Simulation summary

When orthorhombic W-Cr-Mo compound W$_{2}$CrMo$_{3}$ [Amm2, orthorhombic] is calculated with PET-OMat-S (machine-learned potential), the compression modulus is 258 GPa.

When cubic Bi1 N2 Sb1 Sr6 [Fm$\bar{3}$m, cubic] is calculated with DFT (LDA), the compression modulus is 54 GPa.

When TaPdAl [I4mm] is calculated with DFT (PBEsol), the compression modulus is 191 GPa.

When AgAu2Al [P63/mmc] is calculated with PET-OMat-S (machine-learned potential), the compression modulus is 104 GPa.